{"compound": "ZrO2", "space_group": "Pca21", "system": "Y on Zr's site", "method": "the study of a defect (r²SCAN, against HSE06's band edges, with one trapped carrier's self-interaction removed)", "defect formation energy at mid-gap under the most favorable growth conditions [eV]": -0.02}